DFT results

Crystal  Space group  Method  Result
rubidium silver magnesium chloride Rb2AgMgCl5  Cmc21, no. 36  r²SCAN+rVV10  conduction-band effective mass 0.49 m_0
C6H16Cl2N2  P21/c, no. 14  r²SCAN+rVV10  m_h at 9° to [001] 1.7 m_0; hole effective mass at 9° from the normal to the bc plane 7.7 m_0; hole effective mass along b 11 m_0
Zr-Ni-Pd-Ga compound ZrNiPdGa  F-43m, no. 216  r2SCAN  Re ε_r at 633 nm wavelength 7.9; dielectric loss factor ε″ at 633 nm wavelength 15
MgNiRh2  P4/mmm  r2SCAN  C11 296 GPa; C12 71.7 GPa; C13 157 GPa; C33 210 GPa; C44 120 GPa; C66 49.3 GPa
C16H12FeN8  C2/c, no. 15  r²SCAN+rVV10 shifted to the HSE06 gap  theoretical optical absorption onset relative to E_g 0.02 eV; threshold energy for direct absorption of 10 per micrometer 3.14 eV; linear absorption coefficient (direct transitions, 589 nm) 0.00 per μm; maximum theoretical PV efficiency for a 0.5-micrometer-thick absorber (direct absorption only) 7.6 %
Ni-Cu-Al compound Ni2CuAl  Fm-3m, no. 225  r2SCAN  unscreened free-carrier plasma energy ħω_p 6.38 eV; ħω of the lowest plasmon 16.38 eV; −ε_1/ε_2 at 633 nm 0.48; solar-weighted absorptance of an optically thick sample 36 %; luminous transmittance of a 10 nm thick film 33 %; absorptive part ε_2 of the interband dielectric function averaged from 800 to 2500 nm 20
hafnium iron germanide Hf2Fe3Ge  R-3m, no. 166  r2SCAN  closest Fe–Fe contact distance 2.48 Å; d_NN(Fe–Ge) 2.51 Å; d_NN(Hf–Fe) 2.90 Å
Th-Ag compound Th2Ag  I4/mcm, no. 140  r2SCAN  density of states at the Fermi level with spin-orbit coupling 1.20 per eV per atom